rutile TiO2 (P42/mnm), Fe on Ti's site, charge -1, spin 5/2, about D2h symmetry, nucleus: Ti with 6 O at 1.90 to 2.05 Å, 3.51 Å from the atom with the most spin, mean of 4 alike by r2SCAN on HSE06 geometries => spin density integrated over the atom's Voronoi cell 0.016 electrons
monoclinic HfO2 (P21/c), Nb on Hf's site next to Y on Hf's site, charge +1, spin 1/2, about C1 symmetry, nucleus: Hf with 7 O at 2.03 to 2.29 Å, 2.14 Å from the atom with the most spin by PBEsol on HSE06 geometries => spin density integrated over the atom's Voronoi cell -0.010 electrons